Computed values

| Compound | System | Functional | Remark | Result |
|---|---|---|---|---|
| amorphous SiO$_{2}$ surface with an OH density of 4.1 nm⁻² | etch step (*O)3Si(OH) + HF(g) → (*O)3SiF + H2O(g) (HF replacing OH, with a neighbouring group of the surface as the proton's relay), initial first coordination shell of one Si: four O neighbors at 1.60, 1.63, 1.64, 1.64 Å, in-plane cell area 1.45 nm² | r²SCAN+rVV10 | one patch of a glass that a learned potential made; one site of one small amorphous model; the surface is metastable, as it has a lower form | zero-point correction to the activation barrier from the adsorbed state 0.01 eV; ΔZPE of the transition state relative to the separated reactants 0.10 eV; ZPVE correction to the adsorption energy before reaction 0.09 eV; zero-point energy correction to the reaction energy, from separated reactants to separated products 0.00 eV |
| Si(100)-(2×1), with one F on each dimer atom | etch step (*Si)2(*SiF)SiF + H2O(g) + H2O(g) → (*Si)2(*SiF)Si(OH) + HF(g) + H2O(g) (H2O replacing F, with a second H2O as the proton's relay), 1.18 nm² cell | r²SCAN+rVV10 | the saddle covers only part of the step | ZPE correction to the activation energy from the adsorbed state 0.01 eV; ΔZPE (separated reactants → TS) 0.17 eV |
| clean molybdenum (110) surface | reaction Ti(NMe2)4 → Ti(NMe2)3* + NMe2* (dissociative adsorption), 1.12 nm² supercell | r²SCAN+rVV10 | - | zero-point energy correction to the activation energy from the adsorbed state -0.04 eV; ZPE(TS) − ZPE(separated reactants) -0.04 eV; change in zero-point energy on adsorption, before reaction 0.00 eV; change in the product's energy relative to the separated reactants on including ZPE -0.02 eV |
| strained Si$_{0.5}$Ge$_{0.5}$(001)-(2×1):H, lattice-matched in plane to Si (−2.0%), with the reaction site excluded from the H coverage | reaction Ge2H6(g) → GeH3* + GeH3* (dissociative adsorption; GeH3 goes to the Si atom and GeH3 to the Ge atom) at the two atoms of one dimer (bare Si and bare Ge), 2.36 nm² supercell | r²SCAN+rVV10 | one random arrangement of the alloy | zero-point energy correction to the activation energy from the adsorbed state -0.06 eV; ZPE(TS) − ZPE(separated reactants) -0.04 eV; change in zero-point energy on adsorption, before reaction 0.02 eV |
| clean Si(001)-2×1 with one Sn atom at the nearest top-layer site of the same type, not bonded to the site | reaction SiH3CH3(g) → SiH2CH3* + H* (dissociative adsorption) at the two atoms of one dimer (bare Si and bare Si), 2.36 nm² supercell | r²SCAN+rVV10 | - | zero-point energy correction to the activation energy from the adsorbed state -0.01 eV; ZPE(TS) − ZPE(separated reactants) 0.01 eV; change in zero-point energy on adsorption, before reaction 0.02 eV; change in the product's energy relative to the separated reactants on including ZPE 0.04 eV |
| unfunctionalized a-Al$_{2}$O$_{3}$ | reaction SiMe3(NMe2) → SiMe3* + NMe2* (dissociative adsorption), cell area 1.11 nm² | r²SCAN+rVV10 | one patch of a glass that a learned potential made | zero-point energy correction to the activation barrier from the adsorbed state -0.02 eV; ΔZPE (separated reactants → transition state) -0.01 eV; ZPE contribution to the adsorption energy of the intact reactant 0.01 eV; zero-point correction to the reaction energy (from the separated reactants to the product) 0.01 eV |
| amorphous InGaZnO$_{4}$ with an unpassivated surface | etch step CH3F(g) → CH3 (on 1 O) + F (on 1 In and 1 Zn) (CH3F breaking its C-F bond), 1.16 nm² supercell | r²SCAN+rVV10 | one patch of a glass that a learned potential made | zero-point correction to the activation barrier from the adsorbed state -0.04 eV; ΔZPE of the transition state relative to the separated reactants 0.00 eV; ZPVE correction to the adsorption energy before reaction 0.05 eV; zero-point correction to ΔE$_{r}$, infinitely separated reactants to product 0.05 eV |
| NiAl(110) with 1.1 Br per nm² on its terrace | etch step *AlBr + *Br → AlBr2(g) (the Al is an adatom, and takes Br from the terrace), 0.92 nm² cell | r²SCAN+rVV10 | - | ZPE correction to the activation energy -0.01 eV |
| alpha-AlF$_{3}$(11-20) | ligand transfer F* + Al(CH3)3 → CH3* + AlF(CH3)2, which hands CH3 to a top Al atom (originally bonded to 5 F), 1.39 nm² supercell | r²SCAN+rVV10 | - | zero-point correction to the activation barrier from the adsorbed state -0.02 eV; ΔZPE of the transition state relative to the separated reactants 0.09 eV; ZPVE correction to the adsorption energy before reaction 0.11 eV; zero-point energy correction to the reaction energy, from separated reactants to separated products 0.02 eV |
| otherwise clean Si(001)-2×1, with one C atom in the nearest like top site that isn't bonded to the site | reaction BH2* → BH* + H* (decomposition of an adsorbed fragment; the group's H moves to a surface Si atom that is three or more bonds from its site, and its B atom bonds to a surface Si atom that is bonded to its site) at the two atoms of one dimer (Si-BH2 and Si-H), 2.36 nm² cell | r²SCAN+rVV10 | the reference surface relaxed to a lower form; the surface rearranged as it relaxed | zero-point energy correction to the activation energy -0.10 eV; zero-point energy correction to the reaction energy -0.03 eV |
| uncovered GaAs(110) surface | reaction HfCl4 → HfCl3* + Cl* (dissociative adsorption), 1.35 nm² supercell | r²SCAN+rVV10 | - | zero-point energy correction to the activation energy from the adsorbed state 0.00 eV; ZPE(TS) − ZPE(separated reactants) 0.01 eV; change in zero-point energy on adsorption, before reaction 0.01 eV; change in the product's energy relative to the separated reactants on including ZPE 0.02 eV |
| otherwise H-covered Ge(001)-2×1 | reaction Cl* + H* → HCl(g) (recombinative desorption; both atoms leave one Ge atom) with both atoms from the first of two neighbouring top atoms that aren't dimerised (GeH-Cl and SnH-H), 2.56 nm² cell | r²SCAN+rVV10 | - | zero-point energy correction to the activation energy -0.10 eV; zero-point energy correction to the reaction energy to the separated products -0.05 eV |
| H-covered GaN(0001), with one Al atom in the nearest like top site that isn't bonded to the site | reaction H* + H* → H2(g) (recombinative desorption) at two neighbouring top atoms (Ga-H and Ga-H), H on three top atoms in four, 1.05 nm² cell | r²SCAN+rVV10 | - | zero-point energy correction to the activation energy -0.09 eV; zero-point energy correction to the reaction energy to the separated products -0.14 eV |
| clean iridium (111) surface | reaction C5H5* + H* → CpH (ligand's removal by adsorbed hydrogen; following CpH → C5H5* + H*), 1.02 nm² supercell | r²SCAN+rVV10 | - | zero-point energy correction to the activation energy -0.03 eV; zero-point energy correction to the reaction energy to the separated products 0.06 eV |
| Al(111) whose terrace holds 0.9 Cl atoms per nm² | etch step *AlCl2 + *Cl → AlCl3(g) (the Al is an adatom, and takes Cl from the terrace), 1.10 nm² supercell | r²SCAN+rVV10 | - | ZPE correction to the activation energy -0.01 eV; zero-point correction to the reaction energy to the separated products 0.00 eV |
| HfF4(100) | ligand transfer F* + SiCl(CH3)3 → Cl* + SiF(CH3)3, which hands Cl to a top Hf atom (originally bonded to 6 F), 1.52 nm² cell | r²SCAN+rVV10 | - | zero-point correction to the activation barrier from the adsorbed state -0.02 eV; ΔZPE of the transition state relative to the separated reactants 0.00 eV; ZPVE correction to the adsorption energy before reaction 0.01 eV; zero-point energy correction to the reaction energy, from separated reactants to separated products 0.01 eV |
| otherwise clean InP(001) with the (2×4) mixed-dimer reconstruction | reaction H2(g) + CH3* → H* + CH4(g) (exchange with a surface group; the molecule's H atom bonds to the surface group's C atom, and the rest of the molecule stays on the surface) at a surface In atom, neighbouring P site occupied by H, cell area 2.77 nm² | r²SCAN+rVV10 | - | zero-point energy correction to the activation energy from the adsorbed state 0.00 eV; ZPE(TS) − ZPE(separated reactants) 0.06 eV; change in zero-point energy on adsorption, before reaction 0.06 eV; zero-point energy correction to the reaction energy from the separated reactants to the separated products 0.14 eV |
| AlN(0001) with a mixed 3:1 OH:H$_{2}$O termination covering all outermost Al atoms | etch step *Al + *OH + HF(g) + HF(g) → *Al-F + HF(g) + H2O(g) (HF turning OH into H2O, with a second HF as the proton's relay), cell area 1.00 nm² | r²SCAN+rVV10 | other bonds change too; the polar slab has an unscreened field; the saddle covers only a later part of the step; the surface is metastable, as it has a lower form | ZPE correction to the activation energy from the adsorbed state 0.03 eV; ΔZPE (separated reactants → TS) 0.18 eV |
| clean cobalt (0001) surface | reaction MoF6 → MoF5* + F* (dissociative adsorption), 0.84 nm² supercell | r²SCAN+rVV10 | the saddle covers only a later part of the step | ΔE$_{ZPE}$ for the forward barrier, measured from the beginning of the path 0.00 eV; ZPE(TS) − ZPE(separated reactants) -0.04 eV |
| SnF4(001) | ligand transfer F* + BCl3 → Cl* + BFCl2, which hands Cl to a top Sn atom (originally bonded to 6 F), 1.65 nm² cell | r²SCAN+rVV10 | - | zero-point correction to the activation barrier from the adsorbed state 0.00 eV; ΔZPE of the transition state relative to the separated reactants 0.02 eV; ZPVE correction to the adsorption energy before reaction 0.02 eV; zero-point energy correction to the reaction energy, from separated reactants to separated products 0.02 eV |
| (110) surface of RuAl with 4.0 terrace Cl per nm² | etch step *AlCl + *Cl → AlCl2(g) (the Al is an adatom, and takes Cl from the terrace), 1.00 nm² supercell | r²SCAN+rVV10 | r2SCAN+rVV10's magnetism here may be an artefact | ZPE correction to the activation energy -0.02 eV |
| Nb(110) whose terrace holds 3.3 Cl atoms per nm² | etch step *NbCl + *Cl → NbCl2(g) (the Nb is an adatom, and takes Cl from the terrace), 1.23 nm² supercell | r²SCAN+rVV10 | the saddle may be that of another motion | ZPE correction to the activation energy -0.02 eV |
| bare (101) surface of anatase TiO$_{2}$ | reaction HfCl3* → HfCl2* + Cl* (further dissociation; following HfCl4 → HfCl3* + Cl*; the grafted Hf is bonded to three O of the surface), 1.16 nm² supercell | r²SCAN+rVV10 | - | zero-point energy correction to the activation energy 0.00 eV; zero-point energy correction to the reaction energy 0.00 eV |
| hydroxylated wurtzite ZnO(0001) surface with a bridging OH density of 5.6 nm⁻² | reaction O-H* + Hf(NMe2)4 → O-Hf(NMe2)3* + HNMe2 (first ligand exchange), 1.08 nm² supercell | r²SCAN+rVV10 | the polar slab has an unscreened field | zero-point energy correction to the activation energy from the adsorbed state -0.10 eV; ZPE(TS) − ZPE(separated reactants) -0.09 eV; change in zero-point energy on adsorption, before reaction 0.00 eV; zero-point energy correction to the reaction energy from the separated reactants to the separated products 0.07 eV |